Q: What does r²SCAN-D4//ωB97X-D3(BJ) give for the gas-phase DEA pathway of HfO(OH) with HfO⁻ as the ionic fragment and OH as the neutral fragment (remark: not checked against measurements)?
A: The thermochemical onset at 0 K is 4.16 eV.